formula, symmetry, case, functional, result
Al3Au4Zn, P4/mmm, -, HSE, DOS within ~0.2 eV of EF 0.218 states/eV per atom
KAu2SbSe4, I-42m, -, PET-OMat-S (machine-learned potential), volume 29 Å³/atom
YLu2Cd3, "P-3m1, #164", -, r²SCAN, density ρ 8.630 g cm⁻³; ⟨dNN⟩ 3.153 Å; lattice parameter a 5.202 Å; c lattice constant 6.372 Å; mean interatomic distance between yttrium and its 8 nearest neighbouring atoms 3.185 Å; mean interatomic distance between lutetium and its 8 nearest neighbouring atoms 3.187 Å
Cu2AuAg6Sn3, "C2/m, #12", -, SOGGA, volume 17 Å³/atom
L12 titanium trialuminide, -, -0.5% axial strain in the [110] direction, MEAM (force field), strain energy Es 0.199 meV/atom; axial stress under uniaxial loading (tensile positive) -0.781 GPa
SrMoF6, "P312, #149", "+1.6% (11-20) biaxial strain, out-of-plane dimension fixed", r²SCAN, total magnetic moment per atom 0.2 μ_B/atom
V2IrCu, "P4/mmm, #123", -, DFT-LDA, volume 13 Å³/atom
Mg2CdZnTe4, "Pmm2, #25", sheared by +1.12% between the [010] and [100] axes, WC, calculated bandgap 1.4 eV
Pd4Ge, "Cmmm, #65", -, GGA-PBEsol, ΔEf -0.3 eV atom⁻¹
Ta2Cu, "P21/m, #11", -, MS-B86bl, volume 16 Å³/atom
Ta5Mo, "C2/m, #12", -, r²SCAN, "density ρ 15.73 g cm⁻³; ⟨dNN⟩ 2.782 Å; lattice parameter a 9.837 Å; length of lattice vector b 4.625 Å; c lattice constant 5.671 Å; ∠(a, c) of the conventional cell 125.1 °"
MgZn2S3, P3m1, -, HSE, calculated minimum vertical band gap 3.564 eV